First-principles data

r²SCAN+rVV10 run on La3Bi5O8I4Cl4 [Cmm2, No. 35] finished: K_0 = 42 GPa
r2SCAN meta-GGA run on LaUO4 [I4_1/amd, No. 141] finished: V/N = 13.8 Å³ per atom
r²SCAN+rVV10 run on SrCa3SiTe2 [C2, No. 5] finished: E_form = -1.29 eV atom⁻¹
r2SCAN meta-GGA run on Hf5Si4 [Pnma, No. 62] finished: average formation energy E_f for a vacancy set = 2.16 eV